Task: estimate the r2SCAN result for Sr2NpPuN4 (P2/m).
Answer: nearest-neighbour bond length d(Np–N) 2.39 angstrom, nearest-neighbour bond length d(Pu–N) 2.40 angstrom and nearest-neighbour bond length d(Sr–N) 2.71 angstrom

Task: estimate the r2SCAN result for Pd9Cu2Sn (P4/mmm).
Answer: imaginary part of the dielectric constant due to interband transitions at 3 eV 10 and imaginary part of the dielectric constant due to interband transitions at 5 eV 6.4